Simulation summary

1. w-InN, (11-20) surface, t_film = 5.3 Å: DFT-PBE CBM depth below vacuum 4.77 eV; vs expt.: InN (P63mc): electron affinity = 5.8 eV (approximate value)
2. ordered Cd0.5Hg0.5Te in No. 156, (11-20) surface, t_film = 9.2 Å: DFT-r2SCAN CBM depth below vacuum 3.99 eV
3. ordered Sn0.5Ge0.5 in No. 166, (11-20) surface, slab thickness 6.5 Å, H-passivated: DFT-r2SCAN CBM depth below vacuum 3.70 eV
4. ordered GaAs0.5Sb0.5 in No. 156, (11-20) surface, t_film = 6.3 Å: DFT-PBE CBM depth below vacuum 4.47 eV
5. PbGe3SSe2Te, sheet: HSE06@PBE (remark: doubtful) CBM depth below vacuum 3.03 eV
6. CdHgS2 in P3m1, (11-20) surface, 8.3 Å film: vdW-DF-cx CBM depth below vacuum 4.62 eV
7. Zn3STe2 in No. 119, (100) surface, t_film = 4.2 Å: DFT-PBEsol CBM depth below vacuum 3.54 eV
8. MgGeO3 in No. 12, (001) surface, t_film = 12.5 Å: DFT-PBEsol CBM depth below vacuum 3.89 eV
9. AlGa2As3 in No. 156, (11-20) surface, t_film = 6.1 Å: DFT (LDA) CBM depth below vacuum 4.92 eV
10. SnGeO4 in P21/c, (001) surface, 4.9 Å film: RPBE CBM depth below vacuum 5.97 eV
11. BN, sheet: DFT (LDA) CBM depth below vacuum 1.69 eV
12. Al6AsP2Sb3 in Cm, (010) surface, 18.6 Å film: DFT-PBE CBM depth below vacuum 4.16 eV
13. Ga3AsSb2 in No. 119, (100) surface, t_film = 8.5 Å: PBEsol+D3(BJ) CBM depth below vacuum 3.99 eV
14. MoS2, 2D sheet: HSE03 CBM depth below vacuum 4.26 eV
15. VBiO4 in No. 125, (100) surface, t_film = 8.4 Å: DFT-PBE CBM depth below vacuum 5.74 eV
16. W2Mo2Se6TeS, sheet: DFT-HSE06 (remark: doubtful) CBM depth below vacuum 3.75 eV